Calculated properties

r²SCAN predicts that tetragonal MoSi₂ (I4/mmm) (C11b crystal, shear plane (001), shear direction [100], cell otherwise free to relax) has a bond length d of the most stretched Si–Si pair at a shear strain of 26.2% of 3.171 Å and a bond length d of the most stretched Si–Si pair at a shear strain of 28% of 3.318 Å.